[r2SCAN] intermetallic TaIr3 (R-3m, No. 166): density of states N(E) averaged over approximately E_F ± 0.4 eV = 0.364 states/eV per atom